First-principles data

According to GGA-PBEsol, rhombohedral RbKBaSrI6 [R3] has a bulk modulus of 13 GPa.
At the GGA-PBEsol level, tetragonal BaMn2BiAs [I4mm] (remark: not the ground state) shows a bulk modulus of 65 GPa.
According to GGA-PBEsol, CsRbLi4Bi2 [Pmm2] has a bulk modulus of 15 GPa.
At the GGA-PBEsol level, rhombohedral Mg2Zn3Se2Te3 [R3m] shows a bulk modulus of 48 GPa.
According to HSE, cubic CdRh2Zn [Fm-3m] has a bulk modulus of 164 GPa.
At the r²SCAN level, CuPt-ordered Ga2PAs shows a bulk modulus of 81 GPa.
According to optB88-vdW, tetragonal LiCdPTe4 [I-4] has a bulk modulus of 21 GPa.
At the PET-OMAD-S (machine-learned potential) level, rhombohedral TaV2C2 [R-3m] shows a bulk modulus of 238 GPa.
At the HSE level, cubic VCoSi [F-43m] shows a bulk modulus of 220 GPa.
At the GGA-PBEsol level, cubic ZrAgPdAl [F-43m] shows a bulk modulus of 147 GPa.
According to GGA-PBEsol, rhombohedral In4AlN5 [R3m] has a bulk modulus of 145 GPa.
According to GGA-PBEsol, Ca2Co3Pt [R-3m] has a bulk modulus of 112 GPa.
According to GGA-PBEsol, MgCdCu2 [Fm-3m] has a bulk modulus of 95 GPa.
According to SevenNet-0 (machine-learned potential), Ti3V3MoW2Co3 [Imm2] has a bulk modulus of 210 GPa.
At the HSE level, tetragonal NaCd2AlS4 [I-42m] shows a bulk modulus of 51 GPa.
According to SevenNet-l3i5 (machine-learned potential), tetragonal NbVW2 [P4/mmm] has a bulk modulus of 261 GPa.
At the GGA-PBEsol level, orthorhombic Mn2FeCoNi8 [Fmmm] (remark: not the ground state) shows a bulk modulus of 190 GPa.
According to PET-OMAD-S (machine-learned potential), Ru2Ge [P-62m] has a bulk modulus of 236 GPa.
According to PET-OMAD-S (machine-learned potential), HgZnSSe [R3m] has a bulk modulus of 59 GPa.
According to PET-MAD-S 1.6 (machine-learned potential), hexagonal Cu2InGaO4 [P-6m2] has a bulk modulus of 150 GPa.
At the GGA-PBEsol level, monoclinic KInSi2O6 [C2/c] shows a bulk modulus of 107 GPa.
According to GGA-PBEsol, GaNbO4 [I-4] (remark: doubtful) has a bulk modulus of 49 GPa.
At the PET-OMAD-S (machine-learned potential) level, triclinic Mo8CuAg [P-1] shows a bulk modulus of 228 GPa.
According to PET-MAD-S 1.6 (machine-learned potential), tetragonal Sr2PdAuN [P4/mmm] has a bulk modulus of 66 GPa.